With r2SCAN+rVV10, we obtain for an unsupported (100) nanosheet comprising 6 cationic layers of antipolar Pbca-Hf₀.₅Zr₀.₅O₂ (indices defined for lattice constants 10.0, 5.2, 5.1 Å, hafnium and zirconium occupying alternate planes, double-sided adsorption with 1 NH₃ per side in a 27 Å² cell) (remark: not checked against measurements) a spacing between cation layers 1 and 2 (counted from the surface, mean of both faces) of 2.271 Å, a spacing between cation layers 2 and 3 (counted from the surface, mean of both faces) of 2.702 Å and a spacing between cation layers 3 and 4 (counted from the surface, mean of both faces) of 2.309 Å.